Simulation summary

* O6 S1 Te1 (R-3), niobium at the tellurium position (Nb_Te), 1 of 4 replaced: PBEsol lattice constant a 4.685 Å, lattice constant c 12.28 Å, mean distance from the doped site to its 6 nearest neighbours 1.959 Å, change in volume per atom 2.143 %
* thallium indium phosphide (TlIn2P3) (P3m1), (11-20) face, 6.3 Å thick film: MACE-MPA-0 (machine-learned potential) surface energy 0.50 J/m2